Simulation summary

Crystal & Space group & System & Theory & Remark & Result \\
\hline
La2BiO2 & I4/mmm & +1.6% biaxial strain in the (001) plane, other dimensions held & DFT-HSE06 & - & N(E) within ~0.2 eV of E$_{F}$ 0.132 states/eV per atom; energy difference ΔE with respect to the unstrained lattice 6.195 meV atom⁻¹; average in-plane normal stress (+ tensile, − compressive) 2.533 GPa \\
PdCo$_{4}$Fe & P3m1 & at the lattice parameters of FeCo$_{4}$Ni & LAK & - & N(E) within ~0.2 eV of E$_{F}$ 0.630 states/eV per atom; spin polarisation in the vicinity of the Fermi level -62.02 %; maximum atom-resolved spin moment 2.810 μ_B \\
Cu$_{2}$Pd$_{3}$Ge & Cmmm & -1% uniaxial strain parallel to [010] & SOGGA & - & N(E) within ~0.2 eV of E$_{F}$ 0.260 states/eV per atom; energy difference ΔE with respect to the unstrained lattice 0.506 meV atom⁻¹; uniaxial stress (+ tensile, − compressive) -1.260 GPa \\
Nb7Au & P4/mmm & at 8 GPa & rev-vdW-DF2 & - & N(E) within ~0.2 eV of E$_{F}$ 0.882 states/eV per atom \\
GaZnSr & Imm2 & - & BLYP & - & N(E) within ~0.2 eV of E$_{F}$ 0.452 states/eV per atom \\
Ga$_{2}$NSb & Pmc2$_{1}$ & - & DFT-HSE06 & - & N(E) within ~0.2 eV of E$_{F}$ 0.127 states/eV per atom \\
Pt3Cd & Cmmm & on the lattice of Pt3In & rev-vdW-DF2 & - & N(E) within ~0.2 eV of E$_{F}$ 0.800 states/eV per atom; Fermi-surface average of v$_{F}$ 4.274 10⁵ m/s \\
YLaAl$_{4}$ & F$\bar{4}$3m & - & rSCAN & - & N(E) within ~0.2 eV of E$_{F}$ 0.624 states/eV per atom \\
Zn$_{2}$NiCoZr$_{2}$Sc$_{2}$ & I4mm & - & DFT-HSE06 & doubtful: the average over energy may be far from the value at the Fermi level itself, and can even change the other way & N(E) within ~0.2 eV of E$_{F}$ 0.532 states/eV per atom \\
La$_{3}$CAs & Pm$\bar{3}$m & at the lattice parameters of La$_{3}$CSb & HISS+SOC & - & N(E) within ~0.2 eV of E$_{F}$ 0.584 states/eV per atom \\
CV$_{2}$ & P$\bar{3}$m1 & +3% uniaxial strain parallel to [0001] & DFT (LDA) & - & N(E) within ~0.2 eV of E$_{F}$ 0.536 states/eV per atom; energy difference ΔE with respect to the unstrained lattice 12.28 meV atom⁻¹; uniaxial stress (+ tensile, − compressive) 12.63 GPa \\
CaGeO & P4/nmm & - & HISS & - & N(E) within ~0.2 eV of E$_{F}$ 0.223 states/eV per atom \\
W$_{5}$TiSi$_{4}$ & P4/mmm & - & DFT-HSE06 & - & N(E) within ~0.2 eV of E$_{F}$ 0.567 states/eV per atom \\
PtNiGe2Si2 & R-3m & +1.2% uniaxial strain along [0001] & DFT (LDA) & - & N(E) within ~0.2 eV of E$_{F}$ 0.341 states/eV per atom \\
Al$_{4}$Cu$_{2}$PtIr & P3m1 & - & r2SCAN+SOC & - & N(E) within ~0.2 eV of E$_{F}$ 0.279 states/eV per atom \\
Sn$_{2}$Rh$_{2}$Ba & I4/mmm & - & vdW-DF-cx & - & N(E) within ~0.2 eV of E$_{F}$ 0.487 states/eV per atom \\
Al$_{3}$Cu$_{2}$ & P$\bar{3}$m1 & +3.6% shear deformation between [11$\bar{2}$0] and [0001] & TASK & - & N(E) within ~0.2 eV of E$_{F}$ 0.187 states/eV per atom \\
ZrN & P$\bar{6}$2m & (0001) in-plane biaxial strain of -1.2% & DFT (LDA) & - & N(E) within ~0.2 eV of E$_{F}$ 0.677 states/eV per atom \\
ordered ScTe$_{0.5}$S$_{0.5}$ & P6$_{3}$/mmc & -3.6% biaxial strain in (0001), no Poisson relaxation & DFT-HSE06 & - & N(E) within ~0.2 eV of E$_{F}$ 0.193 states/eV per atom; energy difference ΔE with respect to the unstrained lattice 35.73 meV atom⁻¹; average in-plane normal stress (+ tensile, − compressive) -8.289 GPa \\
Heusler AlRu$_{2}$Nb & - & +1.5% biaxial strain in (001), no Poisson relaxation & MS0 & - & N(E) within ~0.2 eV of E$_{F}$ 0.028 states/eV per atom; energy difference ΔE with respect to the unstrained lattice 11.24 meV atom⁻¹; average in-plane normal stress (+ tensile, − compressive) 8.409 GPa \\
In$_{3}$MgO & Pm$\bar{3}$m & - & TM & - & N(E) within ~0.2 eV of E$_{F}$ 0.470 states/eV per atom \\
Ni$_{4}$Ti & I4/m & - & DFT-HSE06 & - & N(E) within ~0.2 eV of E$_{F}$ 0.774 states/eV per atom; G$_{Hill}$ 62.32 GPa; aggregate Young's modulus Y (VRH) 169.7 GPa; elastic stiffness c11 276.5 GPa; elastic stiffness c12 153.6 GPa; elastic stiffness c13 182.6 GPa \\
Hf$_{2}$CS MAX phase & - & - & PBEsol+SOC & - & N(E) within ~0.2 eV of E$_{F}$ 0.181 states/eV per atom \\
Co$_{2}$ScBSi & I4mm & - & r2SCAN+rVV10 & - & N(E) within ~0.2 eV of E$_{F}$ 0.358 states/eV per atom \\
PdAu5 & Cmmm & on the lattice of NiAu5 & HISS & - & N(E) within ~0.2 eV of E$_{F}$ 0.213 states/eV per atom \\
WRuCN & I4$_{1}$md & at the lattice parameters of TiWCN & DFT-HSE06 & - & N(E) within ~0.2 eV of E$_{F}$ 0.587 states/eV per atom \\
ZrTiP2O & C2/m & - & r2SCAN+D3(BJ) & - & N(E) within ~0.2 eV of E$_{F}$ 0.171 states/eV per atom \\
InSc$_{4}$SiC$_{2}$ & P$\bar{6}$m2 & - & DFT-PBEsol & - & N(E) within ~0.2 eV of E$_{F}$ 0.498 states/eV per atom; G$_{Hill}$ 63.14 GPa; aggregate Young's modulus Y (VRH) 156.2 GPa; elastic stiffness c11 194.4 GPa; elastic stiffness c12 63.70 GPa; elastic stiffness c13 43.18 GPa \\
NiRu$_{3}$Hf$_{2}$ & R$\bar{3}$m & - & DFT-HSE06 & - & N(E) within ~0.2 eV of E$_{F}$ 0.690 states/eV per atom \\
AlZrHf$_{2}$C$_{4}$ & Pmmm & - & r2SCAN+SOC & - & N(E) within ~0.2 eV of E$_{F}$ 0.377 states/eV per atom \\
VBaN$_{3}$ & Cmcm & under an applied pressure of 8 GPa & r2SCAN+SOC & - & N(E) within ~0.2 eV of E$_{F}$ 0.153 states/eV per atom \\
CuTa$_{2}$As$_{4}$ & P$\bar{4}$m2 & at the lattice parameters of Zr$_{2}$CuAs$_{4}$ & TASK & - & N(E) within ~0.2 eV of E$_{F}$ 0.338 states/eV per atom \\